ordered PdAl1.75In0.25 (#215)
functional: r²SCAN
formation energy: -0.59 eV/atom

PdLi2F3Br (#38)
functional: AM05
volume: 14.4 Å³/atom

Pb3O4 (trilead tetraoxide) (#55)
functional: r²SCAN
static dielectric constant: 22.8
measured: Pb3O4 (P42/mbc): static permittivity = 17.8 (at 400 MHz)

BiGa2SbO8 (#71)
functional: r²SCAN
lowest optical phonon at the zone centre (negative if imaginary): 73.04 cm⁻¹